Computed values

Compound & Space group & Case & Theory & Result \\
\hline
InPd4Sb3 & Imm2 & (010) surface, 16.8 Å film & hybrid DFT (HSE06) & near-Fermi-level density of states (DOS, window half-width ≈ 0.2 eV) 0.404 states/eV per atom \\
triiron tetraoxide (Fe$_3$O$_4$) & Amm2 & Al at the Fe position (site 1 of 2), on 1 of 18 sublattice sites & hybrid DFT (HSE06) & M$_{tot}$ per cell 5 Bohr magnetons \\
Li$_5$AuO$_4$ & C2/m & S at the O position, on 1 of 16 sublattice sites & MACE-MPA-0 (machine-learned potential) & substitution energy 2.58 eV \\
SnAt2 & P63mc & sheet, 1 layer & hybrid DFT (HSE06) & electron affinity 3.70 eV \\